{"formula": "LiVN2", "sg": "Pna21", "xc": "DFT (r2SCAN)", "high-frequency dielectric constant ε_∞ (r2SCAN)": 8.64}